First-principles data

LDA (VWN) gives MoSeTe (space group #187) (+2% biaxial strain in (0001), no Poisson relaxation) a calculated band gap of 0.38 eV.

PBEsol gives Ba2CaAs2 (space group #36) (+1.2% biaxial strain parallel to (001)) an average electron effective mass of 0.37 mₑ.

PBEsol predicts that Na2Be3S4 (space group P-6m2) (+2.4% biaxial strain in the (0001) plane, other dimensions held) has a frequency of the lowest Γ-point optical mode (negative values denote imaginary frequencies) of 71.26 cm-1, an average high-frequency dielectric constant of 3.776, a mean long-wavelength refractive index of 1.943 and a signed birefringence (nε − nω) of -0.324.

LAK predicts that SrSc2HfO6 (space group #155) has a calculated Eg (direct) of 3.559 eV.